Calculated properties

Within PET-OMat-S (machine-learned potential), PtTi6ZrSi8 (Pm, monoclinic) is found to have a lowest q = 0 optical phonon frequency ν_opt (minus sign if imaginary) of 49.50 cm^-1. TiSiC2 (P3m1) was studied in PET-MAD-S 1.6 (machine-learned potential), where its lowest q = 0 optical phonon frequency ν_opt (minus sign if imaginary) equals 122.4 cm^-1. ZnMg3O4 (Pm-3m, cubic) was studied in PBE, where its lowest q = 0 optical phonon frequency ν_opt (minus sign if imaginary) equals 178.7 cm^-1 and its mean high-frequency relative permittivity equals 3.725. Within PET-OMAD-S (machine-learned potential), Nb3TaP4 (C2, monoclinic) is found to have a lowest q = 0 optical phonon frequency ν_opt (minus sign if imaginary) of 124.1 cm^-1. GaIn3Se4 (P3m1, trigonal) (biaxially strained by -1% in the (0001) plane) was studied in PET-OMat-S+D3(BJ) (machine-learned potential), where its lowest q = 0 optical phonon frequency ν_opt (minus sign if imaginary) equals 17.49 cm^-1. Within PBE, Cs2RbGe3I9 (P-3m1) is found to have a lowest q = 0 optical phonon frequency ν_opt (minus sign if imaginary) of -87.94 cm^-1. Ga2Th (P6/mmm, hexagonal) (biaxially strained by +1.5% in the (0001) plane) was studied in r²SCAN, where its lowest q = 0 optical phonon frequency ν_opt (minus sign if imaginary) equals 32.33 cm^-1. indium monoselenide (InSe) (Pnnm, orthorhombic) was studied in PET-MAD-S 1.6 (machine-learned potential) (remark: doubtful: it relaxed to a cell whose proportions differ from the given one's by over 8%), where its lowest q = 0 optical phonon frequency ν_opt (minus sign if imaginary) equals 37.09 cm^-1. Ta3SiGe4 (P-43m, cubic) was studied in PET-OMat-S (machine-learned potential), where its lowest q = 0 optical phonon frequency ν_opt (minus sign if imaginary) equals -61.15 cm^-1. Within PBE, wurtzite cadmium telluride (P63mc, hexagonal) (biaxially strained by -1% in the (0001) plane) is found to have a lowest q = 0 optical phonon frequency ν_opt (minus sign if imaginary) of 23.87 cm^-1. Ni2AsSb (P-6m2, hexagonal) was studied in PBE, where its lowest q = 0 optical phonon frequency ν_opt (minus sign if imaginary) equals 113.3 cm^-1. Cd2STe (R3m) was studied in r²SCAN, where its lowest q = 0 optical phonon frequency ν_opt (minus sign if imaginary) equals 33.24 cm^-1. TiNi4Al (F-43m) was studied in MACE-MPA-0 (machine-learned potential), where its lowest q = 0 optical phonon frequency ν_opt (minus sign if imaginary) equals -46.56 cm^-1. Within PET-MAD-S 1.6 (machine-learned potential), Ca3CTe (Pm-3m, cubic) is found to have a lowest q = 0 optical phonon frequency ν_opt (minus sign if imaginary) of 87.24 cm^-1. Ni2LuSi2 (I4/mmm, tetragonal) (biaxially strained by -3% in the (001) plane) was studied in r²SCAN, where its lowest q = 0 optical phonon frequency ν_opt (minus sign if imaginary) equals 147.3 cm^-1. GaInY2O6 (P-6m2, hexagonal) was studied in MACE-MPA-0 (machine-learned potential), where its lowest q = 0 optical phonon frequency ν_opt (minus sign if imaginary) equals 42.45 cm^-1. Within LDA, a sheet of As2Se3 (+2.4% biaxial strain in its plane) is found to have a lowest q = 0 optical phonon frequency ν_opt (minus sign if imaginary) of 25.63 cm^-1. cubic SrF2 (Fm-3m) was studied in PBE+D3, where its lowest q = 0 optical phonon frequency ν_opt (minus sign if imaginary) equals 206.6 cm^-1, its mean high-frequency relative permittivity equals 2.228, its mean long-wavelength refractive index equals 1.493 and its signed birefringence (nε − nω) equals 0.000. Measurements on it find an electronic permittivity of 2.07 (fluorite, 80 K) and a refractive index of 1.442 (C1, at 589 nm). Within PET-OMat-S (machine-learned potential), Ni7PtCo2Fe2 (Pmm2, orthorhombic) is found to have a lowest q = 0 optical phonon frequency ν_opt (minus sign if imaginary) of 93.13 cm^-1. Ga3P2As (P3m1) was studied in r²SCAN, where its lowest q = 0 optical phonon frequency ν_opt (minus sign if imaginary) equals 66.75 cm^-1. B2NSb (P-6m2, hexagonal) was studied in rev-vdW-DF2, where its lowest q = 0 optical phonon frequency ν_opt (minus sign if imaginary) equals -326.8 cm^-1. Within MACE-MPA-0 (machine-learned potential), Zr4CN3 (Pmmm) is found to have a lowest q = 0 optical phonon frequency ν_opt (minus sign if imaginary) of 129.7 cm^-1. Within SevenNet-0 (machine-learned potential), half-Heusler MgCuBi (F-43m) is found to have a lowest q = 0 optical phonon frequency ν_opt (minus sign if imaginary) of 116.8 cm^-1. Within PBEsol, BaClI (F-43m, cubic) is found to have a lowest q = 0 optical phonon frequency ν_opt (minus sign if imaginary) of 87.97 cm^-1.